Crystal	Space group	Case	Functional	Remark	Result
OH-terminated α-Al₂O₃(0001) with 15.3 bridging OH nm⁻²	-	band of the O-C stretch of CH3 bonded to O (2 modes per cell) at the reacting site after the step O-H* + SiPh(OMe)3 → O-SiPh(OMe)2* + MeOH, simulation cell of 1.4 nm²	r2SCAN+rVV10	such values missed their lab check in r2SCAN+rVV10; the product may have lower forms	harmonic vibrational frequency of the band's lowest mode 1088 1/cm; highest harmonic normal-mode frequency within the band 1104 1/cm
chd adsorbed on Al/Ru-terminated RuAl(110)	-	chd: 1,3-cyclohexadiene	optB88-vdW//rev-vdW-DF2	the same calculation in rev-vdW-DF2 missed its lab check on binding energies	harmonic-oscillator adsorption free energy at 10 Pa, 200 °C -0.66 eV; harmonic-oscillator adsorption free energy at 10 Pa, 300 °C -0.39 eV; harmonic-oscillator adsorption free energy at 10 Pa, 400 °C -0.11 eV
CuAl₂	I4/mcm	random distribution of Zn on the Al sublattice, 37% of Al sites, equivalent to 24.8 per 100 total lattice sites	PBEsol	-	typical spacing from one zinc atom to the closest other zinc atom 2.75 Å; typical distance d(Zn–Cu) to the closest Cu atom 2.55 Å; typical distance d(Zn–Al) to the closest Al atom 2.69 Å; typical spacing from one copper atom to the closest other copper atom 2.35 Å; typical distance d(Cu–Al) to the closest Al atom 2.53 Å; typical spacing from one aluminum atom to the closest other aluminum atom 2.72 Å
the gas-phase ligand exchange SnCl2 + SiF4 → SnClF + SiClF3	-	-	transition-state theory with Eckart tunneling on CCSD(T)//ωB97X-D3(BJ)	not checked against measurements; its basis overbinds saddles with such heavy atoms, so the barrier is probably too low	decadic logarithm of the reaction rate constant in cm³ per molecule per second at 100 °C in the high-pressure limit -24.4; decadic logarithm of the reaction rate constant in cm³ per molecule per second at 200 °C in the high-pressure limit -22.2; decadic logarithm of the reaction rate constant in cm³ per molecule per second at 300 °C in the high-pressure limit -20.8; decadic logarithm of the reaction rate constant in cm³ per molecule per second at 400 °C in the high-pressure limit -19.8
O vacancy with added NH near the interface of SiO2 on Si(001) (model 2)	-	in the amorphous SiO₂, 1.4 Å away from interface 1	HISS	one site in one model; shallow levels aren't counted	stable charge state throughout the Si band gap 0.00 e
Ge(111) with a monolayer of H (one on each outermost Ge atom)	-	etch step (*Ge)GeH2F + HF(g) + H2O(g) → *GeH + GeH2F2(g) + H2O(g) (HF breaking the last Ge-Ge back bond, with H2O as the proton's relay), in-plane cell area of 1.25 nm²	r2SCAN+rVV10	its k-points omit Γ, so the gap may be too wide; the saddle covers only part of the step	computed band gap of the thin slab at the transition state, including surface states 1.44 eV
Sn–N bond cleavage in Sn(OH)₃-NHSn(OH)₃ (a cluster model of an oxidized tin nitride surface) by OH⁻ in aqueous solution	-	3 extra explicit H2O, [etchant] = 1 M, hydrolysis pathway	ωB97M-V/SMD//B3LYP-D4	this method missed its lab check; includes the metal's uptake of water; the metal may hold too few waters; forms with a further bridge, which can be much lower, were left out	ΔG(separated reactants → reactant complex) at 25 °C -157.0 kJ/mol; Gibbs free energy of activation for Sn–N bond cleavage at 25 °C relative to the separated reactants -93.9 kJ/mol; Gibbs free energy of the product complex relative to the separated reactants at 25 °C -157.3 kJ/mol
SiH₃CH₃(ads) → CH₃(ads) + SiH₃(ads) on NbSi₂(101̄2) (Si termination, I precoverage 5.2 nm⁻²)	-	A = 1.53 nm²	harmonic transition-state theory on optB88-vdW//rev-vdW-DF2	the same calculation in rev-vdW-DF2 missed its lab check on clean surfaces' barriers; the layer rearranges into a higher form than its reference, and a lower one may exist; an adsorbed state may be short-lived; the surface itself rearranges; a lower path, on which other bonds change too, may exist	base-10 logarithm of the per-site reverse rate constant in s⁻¹ at 300 °C and unit coverages -11.7
C on O's site near the interface of amorphous HfO2 on amorphous InGaZnO4	-	3.1 Å into the amorphous InGaZnO4 from interface 1	TASK	one site in one model; one charge is only metastable; the glass itself may hold the carrier; includes a wider rearrangement of the stack; an unsure charge correction; its depth differs with its charge; the same calculation in HSE06 missed its lab check	thermodynamic transition level ε(+6/+4) relative to the valence band maximum of amorphous InGaZnO₄ 2.68 eV
HfSiO4	I41/amd	P on Si's site next to interstitial H, charge -2, atom: O with 1 P at 1.60 Å and 2 Hf at 2.16 to 2.34 Å, 1.6 Å from the defect	PBEsol ΔSCF on r2SCAN geometries	such values missed their lab check	O 1s XPS chemical shift relative to the defect-free host -0.31 eV
GaN	-	complex of a calcium-on-gallium substitution and a germanium-on-gallium substitution, charge 0, atom: Ge with 4 N at 1.83 to 1.91 Å, part of the defect	HSE06 ΔSCF on r2SCAN geometries	such values missed their lab check	Ge 2p core-level shift with respect to Ge_Ga in the +1 charge state -0.54 eV
beta-Ga₂O₃	C2/m	complex of a lithium-on-gallium substitution and a silicon-on-gallium substitution, charge 0, spin 1/2, on the Ga site with 4 O at a mean 1.84 Å and the Ga site with 4 O at a mean 1.84 Å, about C1 symmetry, nucleus: Ga with 4 O at 1.81 to 1.89 Å, 1.89 Å from the atom with the most spin	DD-PBE0 on HSE06 geometries	-	e²qQ/h for ⁶⁹Ga -25.0 MHz; spin density integrated over the atom's Voronoi cell -0.006 electrons
BiSbTe3	P2/m	Y on Sb's site, an ordered alloy	HSE06	this method missed its lab check	single stable charge state of the dopant 0.00 e
α-quartz GeO₂	P3₁21	complex of an aluminum-on-germanium substitution and a nitrogen-on-oxygen substitution, charge 0, spin 1, about C1 symmetry, nucleus: O with 2 Ge at 1.73 to 1.74 Å, 2.68 Å from the atom with the most spin	HSE06	-	p-projected spin magnetization within the atom's PAW sphere 0.023 electrons
amorphous indium gallium zinc oxide with an atomic ratio of In:Ga:Zn = 1:3:2	-	Zn atom (bonded to 4 O at 1.86 to 2.08 Å), undefected host, quenched structure no. 6	r2SCAN	such values missed their lab check; a learned potential made the glass	nuclear quadrupole coupling constant C_Q of ⁶⁷Zn -22.1 MHz; EFG tensor asymmetry 0.50
clean Ir(111)	-	ordered monolayer of the carboxylic acid C5H10O2 (R-COOH → RCOO* + ½ H2, R = butyl), Γ = 3.93 molecules nm⁻², 1/cell	rev-vdW-DF2	not checked against measurements; a thicker slab probably binds a little more strongly	SAM formation energy per molecule vs the unfunctionalized surface and gas-phase precursor (negative if exothermic) -1.05 eV; energy change per unit area on reaction of the gas with the uncoated surface (negative if energy is released) -4.1 eV/nm²